Calculations on a neutral zinc monovacancy (V_Zn) in RhZnSb (space group F-43m, cubic) (24-atom cell, chemical potentials of the pure elements) with PBEsol yield a formation enthalpy of 1.04 eV.
With HSE06, we obtain for a neutral zinc monovacancy (V_Zn) (next to 1 As and 3 Br) in Zn3AsBr2I (space group Pm, monoclinic) (28-atom supercell) (remark: doubtful: the moment doesn't fit the electron count, so bands are partly filled on this k-mesh) a calculated largest Eg near the Fermi energy of 1.226 eV, a calculated gap between the highest occupied and lowest unoccupied levels of 0.000 eV, a total spin magnetic moment of the cell of 1 μB and a largest atomic spin magnetic moment of 0.453 μB.
With r²SCAN, we obtain for Nb3VGa2C2 (space group P3m1, trigonal) a unit-cell parameter a of 3.089 angstrom, a c of 13.37 angstrom, a crystal density of 7.412 g/cc, an average distance from each atom to its closest neighbor of 2.292 angstrom and a minimum interatomic distance of 2.047 angstrom.
Calculations on a neutral fluorine monovacancy (V_F) (next to 2 Ca, 8 F, 1 Na and 1 Y) in NaCaYF6 (space group P3, trigonal) (27-atom supercell) with AM05 yield a total spin magnetic moment of the cell of 1 μB and a largest atomic spin magnetic moment of 0.341 μB.
Calculations on a neutral silver antisite on the platinum site (Ag_Pt) (site 3 of 3) in Pt5AgZn4 (space group P4/mmm, tetragonal) (40-atom supercell) with r²SCAN yield an average outward displacement of the defect's nearest neighbors of 0.022 angstrom and a greatest distance moved by any host atom of 0.064 angstrom.
Calculations on the (11-20) LaIrAl2 surface (space group R3m, rhombohedral) (slab thickness = 10.9 Å) with vdW-DF3-opt2 yield an electronic DOS in a window of about ±0.2 eV centered on the Fermi energy of 0.570 states/eV per atom.
Calculations on the (010) ordered Zr0.6Ti0.4N surface (space group Immm, orthorhombic) (slab thickness = 8.9 Å) with r²SCAN+D3(BJ)+SOC yield an electronic DOS in a window of about ±0.2 eV centered on the Fermi energy of 0.475 states/eV per atom.
With HSE06, we obtain for the (010) surface of SrMg5In6 (space group Cmmm) (7.1 Å film) (remark: doubtful: it includes the strain energy of another functional's geometry) a surface energy σ of 0.70 J m⁻².